According to r²SCAN+rVV10, the reaction O-TaCl4* + BEt3 → O-TaEtCl3* + BEt2Cl (ligand swap with a co-reactant; following O-H* + TaCl5 → O-TaCl4* + HCl; the grafted Ta is bonded to one O and one OH of the surface) on α-cristobalite SiO2(101) with 4.9 single silanols per nm² (1.63 nm² cell) has a Bader net atomic charge on the reacting Ta atom, transition state of 2.68 e, a Bader net atomic charge on the reacting Cl atom, transition state of -0.67 e, a Bader net atomic charge on the reacting B atom, transition state of 1.95 e and a Bader net atomic charge on the reacting C atom, transition state of -0.50 e.
At the r²SCAN+rVV10 level, the reaction [C2H3O2]* + MoCl5 → Cl* + [C2H3O2]MoCl4* at a full inhibitor layer of acetic acid (bound by AcOH + OH* → C2H3O2* + H2O; 3.9 per nm²), less one molecule per cell, on amorphous Ta2O5 with 4.7 OH per nm² (1.27 nm² cell) (remark: an unconfirmed saddle; one patch of a glass that a learned potential made; other bonds change too; the slab has a lower form) shows a Bader net atomic charge of the reacting Ta at the saddle point of 2.98 e, a Bader net atomic charge of the reacting O at the saddle point of -1.25 e, a Bader net atomic charge of the reacting Mo at the saddle point of 2.11 e and a Bader net atomic charge of the reacting Cl at the saddle point of -0.35 e.
According to r²SCAN+rVV10, the reaction Ta(NMe2)5 → Ta(NMe2)4* + NMe2* (Ta(NMe2)5 = pentakis(dimethylamido)tantalum) on clean (0001) surface of ruthenium (supercell area of 1.01 nm²) (remark: crowded by its periodic images) has a Bader net atomic charge of the reacting Ta at the saddle point of 2.27 e and a Bader net atomic charge of the reacting N at the saddle point of -1.07 e.